## single P atom on free-standing monolayer 1H-MoS2 with O substituting one S in the top layer, where it lands from above
HSE06-D3(BJ) on r2SCAN+rVV10 geometries results
remark: bonds of the sheet break open
total spin magnetic moment: 1 μ_B
computed E_LUMO − E_HOMO at Γ (81 sheet atoms per periodic cell): 1.08 eV

## an In vacancy near the interface of pseudomorphic In0.5Ga0.5As on InP(001), 0.8 Å into the InP from interface 1, at a site bonded to 2 As + 2 P
HSE06 results
remark: one site in one model; the defect moves or rebonds away from this site
net spin magnetic moment in charge state +1: 0.00 μ_B
minimum phosphorus–phosphorus separation across the vacancy in the +1 charge state: 2.25 angstrom

## an O vacancy near the interface of HfO2 on GaAs(110), 0.0 Å into the GaAs from interface 1, the upper (110) face of GaAs against HfO2, at a site bonded to 1 Ga + 1 Hf
HSE06 results
remark: one site in one model
net spin magnetic moment in charge state -2: 0.00 μ_B
shortest Ga-Hf distance across the vacancy in charge state -2: 2.88 angstrom

## interstitial carbon close to the interface of Al2O3 with the (0001) face of 4H-SiC, 3.1 Å into the amorphous Al2O3 from interface 1, the Si face, (0001), of 4H-SiC against Al2O3, bonded to 1 Al + 2 O at charge +2, bonded to 4 Al at charge -4
HSE06 results
remark: one site in one model
net spin magnetic moment in charge state -1: 1 μ_B
closest-neighbor bond length of the C atom, to O, charge state -1: 1.376 angstrom
partial charge of the carbon atom from intrinsic atomic orbitals, charge state -1: -0.48 e
maximum Hirshfeld spin moment on a single atom (C), charge state -1: 0.58 μ_B

## Ge vacancy near the SiO2/relaxed Si0.25Ge0.75(001) interface, 6.1 Å into the Si0.25Ge0.75 from interface 2, at a site bonded to 3 Ge + 1 Si
HSE06 results
remark: one site in one model
net spin magnetic moment in charge state 0: 0.00 μ_B
shortest Si-Ge distance across the vacancy in charge state 0: 3.04 angstrom

## O interstitial near the amorphous HfO2/amorphous Al2O3 interface, 1.9 Å into the amorphous Al2O3 from interface 1, bonded to 1 Al + 2 Hf at charge +2, bonded to 2 Al + 1 Hf at charge -2
HSE06 results
remark: one site in one model; the defect moves or rebonds away from this site; its depth differs with its charge
net spin magnetic moment in charge state -1: 1 μ_B
closest-neighbor bond length of the O atom, to Al, charge state -1: 1.770 angstrom
partial charge of the oxygen atom from intrinsic atomic orbitals, charge state -1: -0.83 e
maximum Hirshfeld spin moment on a single atom (O), charge state -1: 0.70 μ_B

## an N dangling bond (backed by three Ga) with Se in place of the N near the interface of Al2O3 on Al0.25Ga0.75N(0001), 1.2 Å into the Al0.25Ga0.75N from interface 2, the N face, (000-1), of Al0.25Ga0.75N against Al2O3
HSE06 results
remark: one site in one model
net spin magnetic moment in charge state 0: 0.00 μ_B
closest-neighbor bond length of the Se atom, to Ga, charge state 0: 2.370 angstrom
partial charge of the selenium atom from intrinsic atomic orbitals, charge state 0: -0.06 e

## O_i near the SiO2/Si0.75Ge0.25(001) interface, Si0.75Ge0.25 coherently strained to Si, 0.1 Å into the Si0.75Ge0.25 from interface 1, bonded to 2 Si at charge 0, bonded to 2 Si at charge -2
HSE06 results
remark: one site in one model; its rebonding leaves an atom further out short of a bond
net spin magnetic moment in charge state -2: 0.00 μ_B
closest-neighbor bond length of the O atom, to Si, charge state -2: 1.611 angstrom
partial charge of the oxygen atom from intrinsic atomic orbitals, charge state -2: -0.93 e

## Ir_i in Si-rich a-SiN:H with 13 at.% H, charge +3, mean over cells' lowest sites
r²SCAN results
remark: the glass is a bond-switching model
total magnetic moment: 0.0 μ_B

## interstitial hydrogen close to the interface between SiO2 and GaN(1-100), 2.9 Å into the amorphous SiO2 from interface 2, bonded to 1 O at charge +1, bonded to 2 Ga at charge -1
HSE06 results
remark: one site in one model; its depth differs with its charge
net spin magnetic moment in charge state +1: 0.00 μ_B
closest-neighbor bond length of the H atom, to O, charge state +1: 1.027 angstrom
partial charge of the hydrogen atom from intrinsic atomic orbitals, charge state +1: 0.39 e

## Ga vacancy (V_Ga) near the heterojunction of pseudomorphic Al0.25Ga0.75N with GaN(0001), 3.5 Å into the Al0.25Ga0.75N from interface 2, the N face, (000-1), of GaN against Al0.25Ga0.75N, at a site bonded to 4 N
HSE06 results
remark: one site in one model; a broken-symmetry spin state
net spin magnetic moment in charge state +1: 0.00 μ_B
minimum nitrogen–nitrogen separation across the vacancy in the +1 charge state: 3.58 angstrom
maximum Hirshfeld spin moment on a single atom (N), charge state +1: -0.75 μ_B

## V_O+NH near the interface of amorphous La2O3 on amorphous SiO2, 0.5 Å into the amorphous La2O3 from interface 1
HSE06 results
remark: one site in one model; the passivant doesn't stay bonded at the defect; its depth differs with its charge
net spin magnetic moment in charge state +6: 0.00 μ_B

## near-interfacial V_Si center in a Si2N2O-on-Si(001) stack, 0.9 Å into the Si from interface 2, at a site bonded to 1 N + 1 O + 2 Si
HSE06 results
remark: one site in one model
net spin magnetic moment in charge state -2: 0.00 μ_B
shortest O-Si distance across the vacancy in charge state -2: 1.69 angstrom

## O on N's site with added H near the interface of Si3N4 on the polar faces of GaN, 6.0 Å into the GaN from interface 2, the N face, (000-1), of GaN against Si3N4
HSE06 results
remark: one site in one model
net spin magnetic moment in charge state 0: 0.00 μ_B

## oxygen vacancy with incorporated sulfur near the interface between amorphous SiO2 and the amorphous InGaZnO4 beneath it, 0.8 Å into the amorphous InGaZnO4 from interface 1
HSE06 results
remark: one site in one model; the passivant doesn't stay bonded at the defect; its depth differs with its charge
net spin magnetic moment in charge state +5: 1 μ_B
closest-neighbor bond length of the S atom, to O, charge state +5: 1.506 angstrom
partial charge of the sulfur atom from intrinsic atomic orbitals, charge state +5: 1.25 e
maximum Hirshfeld spin moment on a single atom (S), charge state +5: 0.58 μ_B

## O interstitial near the amorphous Al2O3/amorphous In3GaZn2O8 interface, 1.3 Å into the amorphous Al2O3 from interface 1, bonded to 2 O at charge +2, bonded to 3 Al at charge -2
HSE06 results
remark: one site in one model; its depth differs with its charge
net spin magnetic moment in charge state +2: 0.00 μ_B
minimum bond length at the O atom (O–O bond), charge state +2: 1.385 angstrom
partial charge of the oxygen atom from intrinsic atomic orbitals, charge state +2: 0.01 e

## near-interfacial V_Ge center in a GeO2-on-Ge(001) stack, 3.5 Å into the Ge from interface 1, at a site bonded to 4 Ge
HSE06 results
remark: one site in one model
net spin magnetic moment in charge state -2: 0.00 μ_B
minimum germanium–germanium separation across the vacancy in the -2 charge state: 3.08 angstrom

## an O vacancy with added NH near the interface of amorphous HfO2 on amorphous InGa3Zn2O8, 0.2 Å into the amorphous HfO2 from interface 1
HSE06 results
remark: one site in one model; the passivant doesn't stay bonded at the defect
net spin magnetic moment in charge state +6: 0.00 μ_B

## nitrogen on the oxygen site with added hydrogen near the interface of a-Al2O3 on a-InGaZnO4, 2.7 Å into the amorphous Al2O3 from interface 1
HSE06 results
remark: one site in one model
net spin magnetic moment in charge state +1: 1 μ_B
maximum Hirshfeld spin moment on a single atom (N), charge state +1: 0.78 μ_B

## O vacancy with 2 N in place of 2 O beside it near the interface of amorphous HfO2 on amorphous SiO2, 1.2 Å into the amorphous HfO2 from interface 1
HSE06 results
remark: one site in one model; involves a charge at which two N have bonded as N2 or its anion; the defect moves or rebonds away from this site
net spin magnetic moment in charge state +6: 0.00 μ_B

## a regular O atom (as a self-trapping site) near the interface of amorphous HfO2 on amorphous InGaZn4O7, 3.6 Å into the amorphous HfO2 from interface 2, at a site bonded to 3 Hf
HSE06 results
remark: one site in one model
net spin magnetic moment in charge state 0: 0.00 μ_B

## Mo-vacancy defect in a free-standing MoS2 monolayer (2H, tensile strain εxx = εyy = 2%)
HSE06 results
remark: the spin is unsure; may be a broken-symmetry spin state; such sites, shapes and spins missed their lab check
total spin magnetisation (q = 0): 0.0 μ_B

## near-interface Si_C defect in SiO2/4H-SiC(1-100), 5.6 Å into the 4H-SiC from interface 1, at a site bonded to 4 Si
HSE06 results
remark: one site in one model
net spin magnetic moment in charge state +2: 2 μ_B
minimum bond length at the Si atom (Si–Si bond), charge state +2: 2.170 angstrom
partial charge of the silicon atom from intrinsic atomic orbitals, charge state +2: 0.02 e
maximum Hirshfeld spin moment on a single atom (Si), charge state +2: 0.44 μ_B

## H_i near the Al2O3/GaAs(001) interface with As termination, 3.5 Å into the amorphous Al2O3 from interface 2, the lower As-terminated (001) face of GaAs against Al2O3, bonded to 1 O at charge +1, bonded to 1 Al at charge -1
HSE06 results
remark: one site in one model
net spin magnetic moment in charge state +1: 0.00 μ_B
closest-neighbor bond length of the H atom, to O, charge state +1: 0.964 angstrom
partial charge of the hydrogen atom from intrinsic atomic orbitals, charge state +1: 0.41 e

## one C atom on free-standing graphene with a divacancy rebuilt as three pentagons and three heptagons, where it lands
HSE06-D3(BJ) on r2SCAN+rVV10 geometries results
remark: bonds of the sheet break open; the spin state depends on the k-mesh
total spin magnetic moment: 1 μ_B

## an O vacancy near the interface of amorphous HfO2 on monolayer WS2, 4.3 Å into the amorphous HfO2 from interface 2, at a site bonded to 4 Hf
HSE06+D3(BJ) results
remark: one site in one model
net spin magnetic moment in charge state 0: 0.00 μ_B
minimum hafnium–hafnium separation across the vacancy in the 0 charge state: 3.02 angstrom

## interstitial O near the interface of Al2O3 on cation-terminated In0.5Ga0.5As(001), 6.0 Å into the In0.5Ga0.5As from interface 2, the lower cation-terminated (001) face of In0.5Ga0.5As against Al2O3, bonded to 1 As + 1 Ga + 1 In at charge +2, bonded to 2 Ga + 2 In at charge -2
HSE06 results
remark: one site in one model; its depth differs with its charge
net spin magnetic moment in charge state +1: 1 μ_B
closest-neighbor bond length of the O atom, to As, charge state +1: 1.800 angstrom
partial charge of the oxygen atom from intrinsic atomic orbitals, charge state +1: -0.75 e
maximum Hirshfeld spin moment on a single atom (As), charge state +1: 0.66 μ_B

## an N vacancy with added OH near the interface of Si3N4 on Si(001), 0.1 Å into the Si from interface 1
HSE06 results
remark: one site in one model; the passivant doesn't stay bonded at the defect
net spin magnetic moment in charge state +1: 1 μ_B
maximum Hirshfeld spin moment on a single atom (Si), charge state +1: 0.49 μ_B

## added Ti atom in a-Si2N2O, charge 0, mean over cells' lowest sites
r²SCAN results
remark: a learned potential made the glass; the guest binds to a flaw of the glass in some cells
total magnetic moment: 1.3 μ_B

## V_O+NH defect near the interface of a-HfO2 on single-layer WSe2, 2.0 Å into the amorphous HfO2 from interface 1
HSE06+D3(BJ) results
remark: one site in one model; the passivant doesn't stay bonded at the defect
net spin magnetic moment in charge state -2: 0.00 μ_B

## V_Ge near the pseudomorphic Ge/Si(001) interface, 0.7 Å into the Ge from interface 1, at a site bonded to 2 Ge + 2 Si
HSE06 results
remark: one site in one model
net spin magnetic moment in charge state -1: 1 μ_B
minimum silicon–silicon separation across the vacancy in the -1 charge state: 2.76 angstrom
maximum Hirshfeld spin moment on a single atom (Ge), charge state -1: 0.16 μ_B

## O vacancy near the interface of m-ZrO2(001) on a-SiO2, 1.8 Å into the monoclinic ZrO2 from interface 2, at a site bonded to 3 Zr
HSE06 results
remark: one site in one model
net spin magnetic moment in charge state -2: 0.00 μ_B
minimum zirconium–zirconium separation across the vacancy in the -2 charge state: 3.22 angstrom